Computed values

1. *CHCC → *CCC + *H on the Co/Si-terminated CoSi2(110) facet: harmonic transition-state theory on r2SCAN+rVV10//rev-vdW-DF2 (remark: the same calculation in rev-vdW-DF2 missed its lab check on barriers) log10 k_fwd (s⁻¹) at 200 °C -1.3, log10 k_fwd (s⁻¹) at 300 °C 1.3, log10 k_fwd (s⁻¹) at 400 °C 3.2, log10 of the reverse rate coefficient in s⁻¹ per surface site at 300 °C, for unit coverages of the reacting species 7.5
2. bixbyite In2O3, Tc incorporated on the In sublattice, charge +1, spin 3/2, on the In site with 6 O at a mean 2.18 Å, about S6 symmetry, nucleus: Tc with 6 O at 2.04 Å, part of the defect and with the most spin: r2SCAN on HSE06 geometries atomic spin population (Voronoi partitioning) 2.408 electrons
3. H at an interstitial site in amorphous In-Ga-Mg oxide (In:Ga:Mg = 1:1:1 at. ratio), model 1 (154 atoms/cell): hybrid DFT (HSE06) (remark: a learned potential made the glass; not checked against measurements; the RPA puts such levels lower in energy; corrected for the glass's own relaxation) (+1/-1) CTL below the CBM (minimum-energy site for each charge, hydridic H only at -1) -0.65 eV, energy separation EC − ET for the +1/-1 transition between the lowest-energy sites of the two charge states -0.03 eV
4. an extra Ag atom in amorphous TaN, relaxed from the largest voids, mean over sites: RPBE on r2SCAN geometries (remark: the same calculation in r2SCAN missed its lab check; a learned potential made the glass; the glass settled further at some sites; an estimate, as the glass settled further at some sites; single hops understate the barrier to diffusion) solution energy at the transition state of the lowest-barrier hop (bulk Ag reference) 4.45 eV
5. YCoSi2 (Cmcm): RPBE + Boltzmann transport (remark: the same calculation in r2SCAN missed its lab check) a-axis phonon-limited resistivity at 373 K 29.4 μΩ-cm, ρb(373 K), phonon-limited 100 μΩ-cm, electrical resistivity due to phonon scattering at 373 K, current along c 22.2 μΩ-cm, ρph,avg at 373 K (average over directions) 33.7 μΩ-cm
6. fluorinated (-111) surface of monoclinic HfO2 with 18.3 F atoms per nm², surface Hf atom (bonded to 3 O and 4 F, and to C of the adsorbate; 2.2 Å below the adsorbate-free surface's top heavy atom) beside intact adsorbed AlMe3, θ = 0.76 nm⁻²: HSE06 ΔSCF on r2SCAN+rVV10 geometries (remark: its lab check passed, but had no case like this; the surface is metastable, as it has a lower form; partly dissociated, with a bond stretched by over 18%; its calibration, in a metal, may not carry over; at best metastable, as a reacted form is lower; a bond of the surface opens; less sure, as electrons probably drifted into a level that the hole pulls down; less sure for a transition metal in a compound) BE(Hf 4f7/2) relative to E_vac of the surface prior to adsorption (single-line experimental calibration) 24.47 eV
7. β-Si3N4(0001) (6.0 NH2/nm², 6.0 NH/nm²), C atom (in a molecule with no bond to the surface; bonded to 3 H and C; one of 3 alike) of intact adsorbed tBuCOOH, θ = 0.67 nm⁻²: HSE06 ΔSCF on r2SCAN+rVV10 geometries (remark: not checked against measurements) core-level C 1s binding-energy shift (relative to C bonded to 3 H and C in gaseous tBuCOOH, a mean over 3 such atoms) -1.75 eV
8. gas-phase silylation Co(EtCp)2 + SiH4 → Co(EtCp)(SiH3) + EtCpH, EtCpH: 1-ethylcyclopentadiene: r2SCAN-D4//ωB97X-D3(BJ) (remark: not checked against measurements; the saddle lies below the separated products) Δ‡H at 298 K (quartet path, vs. separated reactants) 176.6 kJ mol⁻¹
9. reaction Al(iPr-amd)(C2H5)2* → Al(iPr-amd)(C2H5)* + C2H5* on Al/Cu-terminated θ-CuAl2(101), iPr-amd: N,N'-diisopropylacetamidinate: rev-vdW-DF2 (remark: this method puts whole depositions too far uphill) ΔE_rxn (species adsorbed separately) -0.55 eV
10. 2H-AlN, C incorporated on the N sublattice paired with Mg incorporated on the Al sublattice, charge +1, spin 1/2, about C1 symmetry, nucleus: Mg with 3 N at 1.99 to 2.05 Å and 1 C at 2.37 Å, part of the defect, 2.37 Å from the atom with the most spin: PBEsol on HSE06 geometries (remark: this charge is never the stable one; the isotropic part lacks core polarization) isotropic HFCC of magnesium-25 -4.14 MHz, anisotropic ²⁵Mg hyperfine coupling constant b (A∥ = a + 2b) -1.46 MHz
11. oxygen in-diffusion at the Mo/Si-terminated tetragonal MoSi2(110) surface, initial state: most stable subsurface site down to 2.15 Å, final state: most stable site 2.15–4.3 Å deep, moving atom: the most weakly adsorbed of 3 O per cell (5.6 nm⁻²), others remain adsorbed: BEEF-vdW on rescaled rev-vdW-DF2 geometries (remark: not checked against measurements; metastable, as a structure with another adatom moved lies lower) overall barrier height excluding zero-point energy 2.90 eV
12. non-crystalline In–Ga–Zn oxide with [In]:[Ga]:[Zn] = 1:3:6, O atom (bonded to 1 In, 1 Ga and 1 Zn; 3.62 Å from the defect) at interstitial H (charge +1; as a hydroxyl; nearest metals Ga at 2.2 Å, Zn at 2.3 Å, Zn at 2.3 Å, Zn at 2.7 Å and Zn at 2.8 Å): HSE06 on r2SCAN geometries (remark: such values missed their lab check; a learned potential made the glass; includes a lasting rearrangement of the glass; the sign means little, as η is near 1) ¹⁷O quadrupolar coupling constant C_Q 4.57 MHz
13. bare TiO2-terminated tetragonal SrTiO3(001) after adsorption of 2.5 HF per nm², A = 1.21 nm² per surface cell: rev-vdW-DF2//r2SCAN+rVV10 (remark: a rebuilt layer, which a real surface needn't reach) ΔE_vac vs. the unmodified surface (referenced to the potential deep in the slab) 0.55 eV
14. clean InN(0001)-2×2 with In adatoms, reaction N2H4(g) → N2H3* + H* (dissociative adsorption; N2H3 goes to the In rest atom and H to the In adatom) at an adatom and the nearest rest atom (bare In and bare In), 1.30 nm² cell: rev-vdW-DF2//r2SCAN+rVV10 (remark: r2SCAN+rVV10 missed its lab check on barriers; its electronic state is in doubt) transition-state energy relative to the separated reactants -0.16 eV, activation energy of the reverse reaction 0.78 eV
15. CH3CH2I* → C2H5* + I* on EtCp-precovered Ru(0001) (1.9 EtCp/nm²), lateral cell area: 1.59 nm²: RPBE//rev-vdW-DF2 (remark: not checked against measurements) ΔE_rxn (species adsorbed separately) -0.54 eV
16. alpha-Ge, substitutional Bi impurity paired with a substitutional P impurity, μ_tot(q = +2) = 0 μB, μ_tot(q = +1) = 1 μB: hybrid DFT (HSE06) (remark: one charge is never the lowest (negative U); the pair isn't bound at some charges; from an extrapolated curve; such barriers missed their lab check, and real ones can be far lower) Marcus barrier for electron capture in charge state +2 0.12 eV, Marcus hole-capture barrier, q = +1 0.03 eV
17. non-crystalline In-Ga oxide of metal composition In:Ga = 2:1, O atom (bonded to 1 In and 2 Ga; 2.08 Å from the defect) at an O vacancy (charge +2; the missing O was bonded to 2 In and 1 Ga; nearest metals Ga at 1.9 Å, In at 2.5 Å, In at 2.8 Å, In at 3.2 Å and In at 3.6 Å): DFT (r2SCAN) (remark: such values missed their lab check; a learned potential made the glass; includes a lasting rearrangement of the glass) ¹⁷O quadrupolar coupling constant C_Q 5.76 MHz, electric field gradient asymmetry parameter 0.51
18. pristine Mo(110), N atom (bonded to 2 C and Si, and to Mo of the surface) of intact adsorbed SiH3(NEt2), θ = 0.89 nm⁻²: r2SCAN on r2SCAN+rVV10 geometries (remark: at best metastable, as a reacted form is lower) ground-state QTAIM charge of N -1.45 e, net Bader charge of the core-ionized nitrogen atom, core-hole charge included -1.29 e, extra electrons in the adsorbate's Bader volumes with the core hole relative to the ground state (overestimate of charge transfer) 0.62
19. rock-salt MgO with 2 Sc in place of Mg and 2 Li in place of Mg in a 16 f.u. cell, stress-free C2/m structure, most stable ordering found, pseudocubic frame with a ≤ b ≤ c: DFT (PBEsol) (remark: the same calculation in r2SCAN+rVV10 missed its lab check) wavenumber of the soft transverse optical phonon polarised along a 347 cm-1, b-axis soft-mode frequency 364 cm-1, frequency of the soft mode polarized along c 364 cm-1, fractional soft-mode contribution to ε_ion along a 0.14, fractional soft-mode contribution to ε_ion along b 0.22, Δε_soft/ε_ion along c 0.22
20. Sb-substituted Ge dangling-bond site (two Ge and one O back-bonds) near the GeO2/Ge(001) interface, z = 0.8 Å into Ge, with z = 0 at interface 1: DFT (r2SCAN) (remark: one site in one model; not checked against measurements) passivation reaction energy (negative if exothermic) exchanging atoms with rhombohedral Sb and Ge (Fermi level at mid-gap of Ge) -0.40 eV
21. regular Ga–O bond near the a-SiO2/β-Ga2O3(-201) interface, 0.0 Å into the β-Ga2O3 from interface 1, total charge 0, reaction: Ga-O + HF → Ga-F + H-O: RPBE + transition-state theory with a kT/h prefactor (remark: one path at one site in one model; a route with other bond changes is lower; may include a change elsewhere in the stack; not checked against measurements) lg(kf/s⁻¹), ZPE-corrected, at 125 °C 2.5, lg(kf/s⁻¹), ZPE-corrected, at 400 °C 7.0, log10(k_rev/s⁻¹) with zero-point energy correction at 125 °C 8.1, log10(k_rev/s⁻¹) with zero-point energy correction at 400 °C 10.3
22. Pt(CH3)2(CO)2* → Pt(CH3)2(CO)* + CO* on Pt(111): optB88-vdW//rev-vdW-DF2 (remark: the same calculation in rev-vdW-DF2 missed its lab check) activation energy from the adsorbed reactant 0.11 eV, energy of the activated complex relative to the reactant in the gas phase -2.63 eV
23. amorphous In-Ga-Zn oxide (In:Ga:Zn = 1:4:1), O atom (of a hydroxyl; neighbours Zn at 1.91 Å (which has 4 O), In at 2.18 Å (6 O); H at 0.973 Å; 0.97 Å from the defect) at interstitial H (charge +1; as a hydroxyl; nearest metals Zn at 2.4 Å, Ga at 2.6 Å, In at 2.7 Å, Ga at 2.9 Å and Ga at 3.3 Å): HSE06 on r2SCAN geometries (remark: such values missed their lab check; a learned potential made the glass) ¹⁷O quadrupolar coupling constant C_Q -6.24 MHz, electric field gradient asymmetry parameter 0.75
24. the gas-phase oxidative addition Rh(hfac)(CO) + HI → RhH(hfac)I(CO), hfac: hexafluoroacetylacetonate: ωB97X-D3(BJ) molar reaction entropy ΔrS at T = 298 K and p = 1 bar -148.9 J/(mol K), ΔZPE of reaction 10.8 kJ mol⁻¹
25. bilayer of GaSe-type GaInTe2 (Te-Ga-In-Te from the bottom) on GaSe-type GaInTe2 (Te-In-Ga-Te from the bottom) sliding from AbbA BccB to AbbA CaaC stacking, site order: bottom to top, uppercase = anion: optB86b-vdW (remark: not checked against measurements; sensitive to the choice of valence shells) interlayer binding energy Eb 18.27 meV/Å^2, sliding activation barrier Ea 24.20 meV per unit cell, activation energy per unit area for layer sliding 1.590 meV/Å^2, ideal interlayer shear strength 330 MPa
26. non-polar orthorhombic (Pbcn) HfO2 with Tm on 6.25% of the cation sites and compensating vacancies on 1.56% of the O sites, stress-free, one quasi-random Hf30Tm2O63 cell: DFT (PBEsol) (remark: not checked against measurements) energy relative to the polar o-phase (Pca2_1) 86.8 meV per formula unit
27. AlH(N(CH3)2) adsorbed on Al-terminated D023-ZrAl3(110): rev-vdW-DF2 Bader net charge Q_ads -0.51 e, change in work function due to adsorption of one adsorbate per 1.47 nm² -0.16 eV, highest adsorbate normal-mode frequency (harmonic approximation) 2978 cm-1
28. gaseous CuCl(CNMe), name: chloro(methyl isocyanide)copper: binary-encounter-Bethe (BEB) theory on G0W0 levels//ωB97X-D3(BJ) (remark: not checked against measurements) ionization rate constant Kiz for Maxwellian electrons at Te = 2 eV 4.1e-16 m³/s, ionization rate constant Kiz for Maxwellian electrons at Te = 3 eV 2.9e-15 m³/s, ionization rate constant Kiz for Maxwellian electrons at Te = 5 eV 1.7e-14 m³/s, ionization rate constant Kiz for Maxwellian electrons at Te = 10 eV 8.5e-14 m³/s
29. amorphous In-Zn oxide (In:Zn = 1:1), O atom (neighbours Zn at 1.90 Å (which has 4 O), Zn at 1.97 Å (4 O), Zn at 2.01 Å (4 O), In at 2.07 Å (5 O); 2.3 Å from the defect) at an O vacancy (charge +2; the missing O was bonded to 2 In and 2 Zn; nearest metals In at 2.2 Å, Zn at 2.3 Å, Zn at 2.5 Å, In at 2.7 Å and Zn at 2.9 Å): LAK ΔSCF on r2SCAN geometries (remark: not checked against measurements; a learned potential made the glass; includes a lasting rearrangement of the glass; without the cell's charged background, about 0.2 eV higher per unit of positive charge) XPS chemical shift ΔEb of the O 1s level relative to its mean in the defect-free film 0.41 eV
30. ordered Ga0.125Al0.875N (Cm), Nb incorporated on the Ga sublattice, atomically ordered alloy: G₀W₀@r2SCAN + r2SCAN relaxation energies (remark: less sure for a partly filled d or f shell; the host's gap may be too narrow; not converged with the cell's size; not checked against measurements) ε(+1/+2) − Ev 3.04 eV
31. non-crystalline Ga-Zn oxide of metal composition Ga:Zn = 1:1, O atom (neighbours Ga at 1.86 Å (which has 4 O), Ga at 1.86 Å (4 O), Ga at 1.89 Å (4 O)), quenched sample no. 1, free of defects, convolved with a 1 eV broadening function, energies calibrated on the observed peak of ZnO: LAK with a full core hole on r2SCAN geometries (remark: such values missed their lab check; a learned potential made the glass) O K-edge onset energy (σ = 0.25 Mb) 533.29 eV, O K-edge XAS intensity-weighted average energy (IWAE, 528–548 eV) 538.96 eV, energy of the 1st of 3 peaks in the oxygen K-edge X-ray absorption spectrum 535.1 eV, E_peak (O K-edge XAS, 2nd of 3 peaks) 537.3 eV, O K-edge photoabsorption peak location (no. 3 of 3) 544.1 eV
32. ceria (CeO2), K incorporated on the Ce sublattice: DD-RSH-CAM d_min(K–O), q = +1 2.63 Å, off-center displacement of K (charge state +1) 0.18 Å, d_min(K–O), q = -1 2.56 Å, off-center displacement of K (charge state -1) 0.09 Å, d_min(K–O), q = -3 2.59 Å, off-center displacement of K (charge state -3) 0.00 Å